Calculated properties

TiPt2S3Se3 (P3m1), -3% biaxial strain in the (0001) plane / HSE06+D3(BJ) (remark: doubtful) / calculated band-gap energy: 0.46 eV